First-principles data

Task: estimate the r²SCAN on HSE06 geometries result for a pair made of a Sr substitutional on Hf and a N substitutional on O (Sr_Hf–N_O) in o-HfO2 in Pca2_1, #29 (charge state 0, total spin 1/2, O site with CN = 3 (avg. O–Hf 2.10 Å), point group ≈ C1) (remark: the electron may be partly the host's own).
Answer: net spin on all the Hf atoms 0.00 electrons, net spin on all the N atoms 0.73 electrons, net spin on all the O atoms 0.26 electrons and net spin on all the Sr atoms 0.00 electrons